{"formula": "hexagonal PdTe", "xc": "HSE06 hybrid DFT", "remark": "doubtful: it includes the strain energy of another functional's geometry", "ΔHf [eV atom⁻¹]": -0.47, "lab value": "formation enthalpy = -39 kJ/mol (298 K)"}
{"formula": "MoAs2", "sg": "Cmc21", "xc": "HSE06 hybrid DFT", "remark": "doubtful: it includes the strain energy of another functional's geometry", "ΔHf [eV atom⁻¹]": -0.30}
{"formula": "anti-NiAs-type BRh", "xc": "r2SCAN+rVV10", "remark": "doubtful: it includes the strain energy of another functional's geometry", "ΔHf [eV atom⁻¹]": -0.43}
{"formula": "orthorhombic AlB₂CoMn", "sg": "Amm2", "xc": "HSE06 hybrid DFT", "remark": "doubtful: it includes the strain energy of another functional's geometry", "ΔHf [eV atom⁻¹]": 0.06}
{"formula": "monoclinic AsIn₆P₅", "sg": "C2", "xc": "r2SCAN meta-GGA", "ΔHf [eV atom⁻¹]": -0.38}
{"formula": "trigonal C₂Sb₂Ti₃V", "sg": "P3m1", "xc": "TM", "remark": "doubtful: it includes the strain energy of another functional's geometry", "ΔHf [eV atom⁻¹]": -0.72}
{"formula": "Ti6CoNi2Pd3", "sg": "Cmmm", "xc": "r2SCAN+rVV10", "ΔHf [eV atom⁻¹]": -0.42}
{"formula": "monoclinic AgBa₂CuF₁₂", "sg": "C2/m", "xc": "r2SCAN meta-GGA", "ΔHf [eV atom⁻¹]": -2.33}